DFT results

The neutral Va_O defect (6-fold site) in Sr2ScNbO6 (I4/m) (30-atom cell) was studied in PBE, where its mean radial shift ⟨Δr⟩ of the defect's first neighbours (negative if inward) equals 0.032 Å and its max. displacement of host atoms equals 0.049 Å.
Within PBEsol, the neutral Va_Cu defect (next to 3 S) in Cu2FeSSe2 (P3m1) (36-atom cell) is found to have a mean radial shift ⟨Δr⟩ of the defect's first neighbours (negative if inward) of -0.045 Å and a max. displacement of host atoms of 0.176 Å.